First-principles data

δ′-dititanium nitride
functional: PBEsol
N(E) within ~0.4 eV of E_F: 0.471 states/eV per atom

Pd-Cu-In compound PdCuIn4 in I422, #97, neutral Cu vacancy (VCu), 24-atom cell
functional: r2SCAN+SOC
N(E) within ~0.4 eV of E_F: 0.396 states/eV per atom

magnetite (triiron tetraoxide) in Fd-3m, #227, substitutional P on the O site (PO), 3.12% P
functional: PBEsol
N(E) within ~0.4 eV of E_F: 0.806 states/eV per atom
spin polarization near the Fermi level: -64.51 %
total magnetic moment per cell: 72.97 μB
max. atomic spin moment m_s: 3.704 μB

niobium tungsten sulfide NbW3S8 in Pm, #6, substitutional Bi on the S site (BiS) (site 7 of 8), 1 in 32
functional: rVV10
N(E) within ~0.4 eV of E_F: 0.290 states/eV per atom

Ta-Nb compound Ta2Nb9 in C2/m, #12
functional: SCAN
N(E) within ~0.4 eV of E_F: 1.390 states/eV per atom

SCOC (Sr2CuO2Cl2) in I4/mmm, #139, neutral Cl vacancy (VCl), 35-atom cell
functional: HSE06
N(E) within ~0.4 eV of E_F: 0.075 states/eV per atom

dysprosium nickel germanide DyNi2Ge2 in I4/mmm, #139
functional: LDA (VWN)
N(E) within ~0.4 eV of E_F: 2.431 states/eV per atom
spin polarization near the Fermi level: -72.41 %
max. atomic spin moment m_s: 4.725 μB

Y2GaSnGe in P21/m
functional: LDA
N(E) within ~0.4 eV of E_F: 0.542 states/eV per atom

Sc2Ag3 in I4/mmm, neutral Sc-on-Ag antisite (next to 6 Ag and 8 Sc), 25-atom cell
functional: LDA
N(E) within ~0.4 eV of E_F: 0.868 states/eV per atom

WC-type molybdenum monocarbide, substitutional Cr on the Mo site (CrMo), 1 in 18
functional: r²SCAN
N(E) within ~0.4 eV of E_F: 0.224 states/eV per atom

PdAu3Cu3Sn5 in Cm, neutral Cu vacancy (next to 1 Au, 1 Cu, 1 Pd and 5 Sn), 36-atom cell
functional: LDA
N(E) within ~0.4 eV of E_F: 0.393 states/eV per atom

scandium palladium phosphide ScPdP in P31m, #157, substitutional Pt on the Pd site (PtPd), 1 in 9
functional: r2SCAN+SOC
remark: doubtful: the average over energy may be far from the value at the Fermi level itself, and can even change the other way
N(E) within ~0.4 eV of E_F: 0.212 states/eV per atom

Ti3Hf2CN4 in I4mm, #107
functional: HSE06
N(E) within ~0.4 eV of E_F: 0.301 states/eV per atom

Sn3VS4Se4 in P2/m, #10, substitutional Te on the S site (Te_{S}) (next to 3 Sn), 1 in 8
functional: r2SCAN+D3(BJ)
N(E) within ~0.4 eV of E_F: 0.291 states/eV per atom
spin polarization near the Fermi level: 41.62 %
total magnetic moment per cell: 2.073 μB
max. atomic spin moment m_s: 1.365 μB

Zr-Ni-In compound ZrNi4In in F-43m, #216, substitutional Ga on the In site (GaIn), 1 in 4
functional: PBEsol
N(E) within ~0.4 eV of E_F: 0.825 states/eV per atom

Y4AsTe3 in Cmmm, #65, substitutional Ga on the As site (GaAs), 1 in 4
functional: PBEsol
N(E) within ~0.4 eV of E_F: 0.418 states/eV per atom